First-principles data

With HSE, we obtain for Si on Hf's site near the interface of orthorhombic Hf0.5Zr0.5O2(100) on amorphous SiO2 (6.3 Å into the orthorhombic Hf0.5Zr0.5O2 from interface 1, at a site bonded to 7 O) (remark: one site in one model) a net spin moment of the cell at charge +1 of 1 Bohr magnetons, a nearest-neighbour distance of the Si atom (Si–O), q = +1 of 1.618 Å, a partial charge of the silicon atom from intrinsic atomic orbitals, charge state +1 of 1.70 e and a Hirshfeld spin population of the most spin-polarized atom, O, charge state +1 of 0.63 Bohr magnetons. Calculations on an As vacancy near the interface of Al2O3 on In-terminated InAs(001) (2.0 Å into the InAs from interface 1, the upper cation-terminated (001) face of InAs against Al2O3, at a site bonded to 4 In) with HSE (remark: one site in one model; the defect moves or rebonds away from this site) yield a net spin moment of the cell at charge +1 of 0.00 Bohr magnetons and a closest In–In distance across the vacancy at charge +1 of 2.86 Å. With HSE, we obtain for aluminum on the gallium site near the Al2O3/GaN(0001) interface (in GaN, 0.8 Å from interface 1 (GaN (0001), Ga face, against Al2O3), 3 N + 1 O neighbours) (remark: one site in one model) a net spin moment of the cell at charge 0 of 0.00 Bohr magnetons, a nearest-neighbour distance of the Al atom (Al–O), q = 0 of 1.849 Å and a partial charge of the aluminum atom from intrinsic atomic orbitals, charge state 0 of 1.16 e. Calculations on interstitial O near the interface of amorphous Al2O3 on amorphous InGaZnO4 (4.4 Å into the amorphous InGaZnO4 from interface 1, bonded to 2 O at charge +2, bonded to 2 Ga + 1 Zn at charge -2) with HSE (remark: one site in one model; the defect moves or rebonds away from this site) yield a net spin moment of the cell at charge -2 of 0.00 Bohr magnetons, a nearest-neighbour distance of the O atom (O–Ga), q = -2 of 1.803 Å and a partial charge of the oxygen atom from intrinsic atomic orbitals, charge state -2 of -0.91 e. Calculations on a Si dangling bond (backed by two Si and one O) with Sb in place of the Si near the interface of HfO2/SiO2 on Si(001) (0.5 Å deep in Si, interface 4, bottom Si(001)/SiO2 interface) with HSE (remark: one site in one model) yield a net spin moment of the cell at charge 0 of 0.00 Bohr magnetons, a nearest-neighbour distance of the Sb atom (Sb–O), q = 0 of 1.962 Å and a partial charge of the antimony atom from intrinsic atomic orbitals, charge state 0 of 0.61 e. With HSE, we obtain for interstitial O near the interface of amorphous HfO2 on amorphous Al2O3 (1.7 Å into the amorphous Al2O3 from interface 1, bonded to 2 Al + 1 Hf at charge +2, bonded to 3 Al at charge -2) (remark: one site in one model; its depth differs with its charge) a net spin moment of the cell at charge -1 of 1 Bohr magnetons, a nearest-neighbour distance of the O atom (O–Al), q = -1 of 1.901 Å, a partial charge of the oxygen atom from intrinsic atomic orbitals, charge state -1 of -0.52 e and a Hirshfeld spin population of the most spin-polarized atom, O, charge state -1 of 0.70 Bohr magnetons. Calculations on gallium on the silicon site near the interface of SiO2 on polar-face Al0.25Ga0.75N (SiO2/Al0.25Ga0.75N interface #2 (N-polar, (000-1)), 2.0 Å on the amorphous SiO2 side, bonded to 1N+3O) with HSE (remark: one site in one model) yield a net spin moment of the cell at charge -1 of 0.00 Bohr magnetons, a nearest-neighbour distance of the Ga atom (Ga–O), q = -1 of 1.793 Å and a partial charge of the gallium atom from intrinsic atomic orbitals, charge state -1 of 1.10 e. Calculations on oxygen vacancy near the a-ZrO2/a-SiO2 interface (4.0 Å deep in the a-ZrO2 layer measured from interface 2, bonded to 3 Zr) with HSE (remark: one site in one model) yield a net spin moment of the cell at charge 0 of 0.00 Bohr magnetons and a closest Zr–Zr distance across the vacancy at charge 0 of 3.11 Å. With HSE06+D3(BJ), we obtain for a Mo vacancy near the amorphous HfO2/monolayer MoS2 interface (3.0 Å into monolayer MoS2 from interface 1, site bonded to 6 S) (remark: one site in one model; the carrier is trapped on other atoms nearby) a net spin moment of the cell at charge +1 of 1 Bohr magnetons, a closest S–S distance across the vacancy at charge +1 of 2.87 Å and a Hirshfeld spin population of the most spin-polarized atom, Mo, charge state +1 of 0.36 Bohr magnetons. With HSE, we obtain for near-interface Zn_Hf in an a-HfO2/a-InGaZnO4 stack (5.5 Å deep in the a-HfO2 layer measured from interface 2, bonded to 7 O) (remark: one site in one model) a net spin moment of the cell at charge 0 of 0.00 Bohr magnetons, a nearest-neighbour distance of the Zn atom (Zn–O), q = 0 of 1.884 Å and a partial charge of the zinc atom from intrinsic atomic orbitals, charge state 0 of 1.53 e. With HSE, we obtain for O interstitial near the amorphous Al2O3/amorphous SiO2 interface (in amorphous Al2O3, 2.7 Å away from interface 1, relaxed coordination 1 × Al + 1 × Si in charge state 0 and 3 × Al in charge state -2) (remark: one site in one model) a net spin moment of the cell at charge -2 of 0.00 Bohr magnetons, a nearest-neighbour distance of the O atom (O–Al), q = -2 of 1.767 Å and a partial charge of the oxygen atom from intrinsic atomic orbitals, charge state -2 of -0.91 e. Calculations on single F atom on free-standing 1L h-BN with a 21.8° 5–7 tilt grain boundary and B–B bonds (final site on arrival from beneath the relaxed defect, whose faces are inequivalent and one called upper) with HSE06-D3(BJ) on r²SCAN+rVV10 geometries yield a total spin magnetic moment of 1 Bohr magnetons. Calculations on a Si vacancy near the interface of nitrided SiO2 on the polar faces of 4H-SiC (3.8 Å into the 4H-SiC from interface 2, the C face, (000-1), of 4H-SiC against nitrided SiO2, at a site bonded to 4 C) with HSE (remark: one site in one model) yield a net spin moment of the cell at charge -1 of 3 Bohr magnetons, a closest C–C distance across the vacancy at charge -1 of 3.30 Å and a Hirshfeld spin population of the most spin-polarized atom, C, charge state -1 of 0.52 Bohr magnetons. With HSE, we obtain for a Ga vacancy near the HfO2/GaN(0001) interface (in GaN, 0.9 Å from interface 1 (GaN (0001), Ga face, against HfO2), 3 N + 1 O neighbours) (remark: one site in one model) a net spin moment of the cell at charge -3 of 0.00 Bohr magnetons and a shortest O-N distance across the vacancy in charge state -3 of 3.42 Å. Calculations on an O vacancy with added OH near the interface of SiO2 on Si(001) (model 2) (in the silicon, 0.8 Å away from interface 1) with HSE (remark: one site in one model) yield a net spin moment of the cell at charge +1 of 0.00 Bohr magnetons. Calculations on single B atom on free-standing 1L h-BN with a one-ring hexavacancy (at its landing site) with r²SCAN+rVV10 yield a total spin magnetic moment of 1 Bohr magnetons.